crystal	space group	case	theory	remark	result
cubic zirconium(III) nitride	Fm$\bar{3}$m, cubic	vacancies created by randomly removing N atoms, mean over directions with stationary atoms, defect-to-lattice-site ratio 12.0:100, or 24% of the nitrogen positions	PBEsol + Kubo-Greenwood	not checked against measurements	ρ$_{0}$ 135 μΩ-cm; concentration-normalised residual resistivity of the defects 11 μΩ cm per % of sites
orthorhombic titanium disilicide	Fddd, orthorhombic	boron atoms randomly occupying silicon lattice sites, mean over directions with stationary atoms, defect-to-lattice-site ratio 6.2:100, or 9% of the silicon positions	LDA + Kubo-Greenwood on PBEsol geometries	not checked against measurements	ρ$_{0}$ 19.3 μΩ-cm; concentration-normalised residual resistivity of the defects 3.1 μΩ cm per % of sites
tetragonal tungsten silicide	I4/mmm, tetragonal	boron atoms randomly occupying silicon lattice sites, mean over directions with stationary atoms, defect-to-lattice-site ratio 12.2:100, or 18% of the silicon positions	r2SCAN + Kubo-Greenwood on PBEsol geometries	not checked against measurements; the host has few or slow carriers, so it may be off severalfold	ρ$_{0}$ 47.9 μΩ-cm; concentration-normalised residual resistivity of the defects 3.9 μΩ cm per % of sites
trigonal tantalum heminitride	P$\bar{3}$m1, trigonal	boron atoms randomly occupying nitrogen lattice sites, mean over directions with stationary atoms, defect-to-lattice-site ratio 12.1:100, or 36% of the nitrogen positions	LDA + Kubo-Greenwood on PBEsol geometries	not checked against measurements	ρ$_{0}$ 30.2 μΩ-cm; concentration-normalised residual resistivity of the defects 2.5 μΩ cm per % of sites
cubic rhodium monosilicide	P2$_{1}$3, cubic	antisite mixing between the sublattices, LRO parameter 0.75, ordered = 1, random = 0, no phonons, orientation-averaged	LDA + Kubo-Greenwood on PBEsol geometries	not checked against measurements; the true value may be far higher, owing to localization; may be somewhat high, as the method gives the perfect crystal a resistivity too; the host has few or slow carriers, so it may be off severalfold; the lattice partly rebuilt itself on relaxing; not fully relaxed	ρ$_{0}$ 311 μΩ-cm
cubic Al$_{3}$Lu	Pm$\bar{3}$m, cubic	antisite mixing between the sublattices, LRO parameter 0.00, ordered = 1, random = 0, no phonons, orientation-averaged	LDA + Kubo-Greenwood on PBEsol geometries	not checked against measurements; the lattice partly rebuilt itself on relaxing; a cell changed shape, which a film might not allow	ρ$_{0}$ 103 μΩ-cm
tetragonal niobium trialuminide	I4/mmm, tetragonal	O atoms randomly occupying interstitial sites, D0₂₂-type, defect-to-lattice-site ratio 6.2:100, no phonons, direction-averaged	r2SCAN + Kubo-Greenwood on PBEsol geometries	not checked against measurements; the extrapolation to zero broadening is over 20% unsure; the cells have too few levels near the Fermi level for a sure extrapolation; the true value may be far higher, owing to localization; the host has few or slow carriers, so it may be off severalfold	ρ$_{0}$ 543 μΩ-cm; concentration-normalised residual resistivity of the defects 87 μΩ cm per % of sites
cubic hafnium(III) nitride	Fm$\bar{3}$m, cubic	tantalum atoms randomly occupying hafnium lattice sites, mean over directions with stationary atoms, defect-to-lattice-site ratio 2.9:100, or 6% of the hafnium positions	PBEsol + Kubo-Greenwood	not checked against measurements; the extrapolation to zero broadening is over 20% unsure	ρ$_{0}$ 6.6 μΩ-cm; concentration-normalised residual resistivity of the defects 2.3 μΩ cm per % of sites